r2SCAN+U, at the ground state's structure predicts that double perovskite Ba2YTaO6 [Fm-3m, no. 225] has an estimated 5d level depth (EC − E_5d) of divalent europium of 0.13 eV.